RbClF (I4/mmm), (110) surface, 8.4 Å film
functional: vdW-DF-cx
EA: 3.08 eV

GaAl3BAs5 (Imm2, No. 44), (100) face, 7.7 Å film
functional: DFT (PBEsol)
EA: 4.59 eV

CsO3Br (R3m, No. 160), (11-20) face, 12.9 Å film
functional: MS1
EA: 1.53 eV

Pb3Sn2S3Se2 (I4mm, No. 107), (110) face, 11.8 Å film
functional: sX-LDA
EA: 3.36 eV